crystal  space group  case  method  remark  result
HfZr$_2$SnO$_8$  P$\bar{4}$2m  -  HSE06  -  m$_e$* 1.04 m₀
In$_5$N$_2$As$_3$  R3m  at 3 gigapascals  PBEsol  without LO-TO splitting  ω$_{max}$(Γ) 521 cm⁻¹